First-principles data

## Pt(111) surface under 3% biaxial tension
DFT (PBEsol) results
surface d-band centre of Pt, referenced to the Fermi energy: -2.20 eV